Simulation summary

At the r2SCAN level, MoCd6 (Fm-3m) shows a speed of sound (longitudinal, polycrystalline) of 3.942 km/s, a transverse acoustic velocity vT in polycrystalline form of 2.113 km/s and a Debye temperature derived from elastic moduli of 253.2 K.
At the PBEsol level, Hf2CoIn (P4/mmm) shows a speed of sound (longitudinal, polycrystalline) of 3.682 km/s, a transverse acoustic velocity vT in polycrystalline form of 1.595 km/s and a Debye temperature derived from elastic moduli of 204.5 K.
According to optPBE-vdW, MnAl2 (P4/mmm) has a speed of sound (longitudinal, polycrystalline) of 7.183 km/s, a transverse acoustic velocity vT in polycrystalline form of 4.357 km/s and a Debye temperature derived from elastic moduli of 567.4 K.
At the PBEsol level, Hf2Mn2N (Cmmm) (lattice fixed to that of Hf2Ti2N) shows a speed of sound (longitudinal, polycrystalline) of 3.709 km/s, a transverse acoustic velocity vT in polycrystalline form of 2.474 km/s and a Debye temperature derived from elastic moduli of 318.3 K.
According to PET-MAD-S 1.6 (machine-learned potential), ScIr2Ga (Fm-3m) has a speed of sound (longitudinal, polycrystalline) of 4.888 km/s, a transverse acoustic velocity vT in polycrystalline form of 2.643 km/s and a Debye temperature derived from elastic moduli of 355.3 K.
At the PBEsol level, Co2CuAl (P4/mmm) shows a speed of sound (longitudinal, polycrystalline) of 6.115 km/s, a transverse acoustic velocity vT in polycrystalline form of 3.119 km/s and a Debye temperature derived from elastic moduli of 465.7 K.
According to PBEsol, Na2MnS2 (Ibam) (lattice fixed to that of Na2CoS2) has a speed of sound (longitudinal, polycrystalline) of 4.534 km/s, a transverse acoustic velocity vT in polycrystalline form of 2.092 km/s and a Debye temperature derived from elastic moduli of 261.8 K.
At the r2SCAN level, Y3InN (Pm-3m) (lattice fixed to that of Y3TiN) shows a speed of sound (longitudinal, polycrystalline) of 5.563 km/s, a transverse acoustic velocity vT in polycrystalline form of 3.423 km/s and a Debye temperature derived from elastic moduli of 398.9 K.
According to MACE-MPA-0 (machine-learned potential), cubic BaTiO3 has a speed of sound (longitudinal, polycrystalline) of 7.268 km/s, a transverse acoustic velocity vT in polycrystalline form of 4.212 km/s and a Debye temperature derived from elastic moduli of 590.3 K. Experiment gives BaTiO3 (P4mm) a longitudinal speed of sound of 5.3 km/s (piezoelectric transducer material) and a transverse speed of sound of 3.03 km/s (density 5.5 g/cm3).
According to MACE-MPA-0 (machine-learned potential), UAs (Pm-3m) has a speed of sound (longitudinal, polycrystalline) of 3.386 km/s, a transverse acoustic velocity vT in polycrystalline form of 1.500 km/s and a Debye temperature derived from elastic moduli of 181.9 K.
At the SevenNet-0+D3(BJ) (machine-learned potential) level, ZrSi5N8 (F-43m) shows a speed of sound (longitudinal, polycrystalline) of 9.819 km/s, a transverse acoustic velocity vT in polycrystalline form of 4.466 km/s and a Debye temperature derived from elastic moduli of 713.9 K.
According to PET-OMAD-S (machine-learned potential), Be3HgS4 (P-43m) has a speed of sound (longitudinal, polycrystalline) of 5.621 km/s, a transverse acoustic velocity vT in polycrystalline form of 3.045 km/s and a Debye temperature derived from elastic moduli of 396.5 K.